With r2SCAN meta-GGA, we obtain for a MnAl3(111) slab (space group I4/mmm, #139) a work function of 4.25 eV.

Calculations on a Pr2CuSi2(11-3) slab (space group C2/m, #12) with r2SCAN meta-GGA yield a work function of 3.24 eV.

With r2SCAN meta-GGA, we obtain for a Sc2Pd3Ga(0001) slab (space group P-3m1, #164) a work function of 4.59 eV.

With r2SCAN meta-GGA, we obtain for a HfZr4N(71-1) slab (space group C2/c, #15) a work function of 3.31 eV.

With r2SCAN meta-GGA, we obtain for a PdTe5(001) slab (space group P2/m, #10) a work function of 4.59 eV.

With r²SCAN+rVV10, we obtain for a Pd5Au(151) slab (space group Cmmm, #65) a work function of 5.19 eV.

With r2SCAN meta-GGA, we obtain for a Ba3Nb16O23(010) slab (space group Cmmm, #65) a work function of 2.45 eV.

With r2SCAN meta-GGA, we obtain for the (11-20) surface of WRe3 (space group P-6m2) a work function of 4.37 eV.

Calculations on an Y4Mg3Ir2(20-1) slab (space group P2/m, #10) with r2SCAN meta-GGA yield a work function of 2.85 eV.

With r²SCAN+rVV10, we obtain for a TmTe5(041) slab (space group Cmcm, #63) a work function of 4.98 eV.

With r2SCAN meta-GGA, we obtain for the (111) surface of Bi5Fe2O12 (space group C2/m) a work function of 4.86 eV.

Calculations on an Er5Ni3Al3Ge4(031) slab (space group Pmmn, #59) (NM calculation) with r2SCAN meta-GGA yield a work function of 3.60 eV.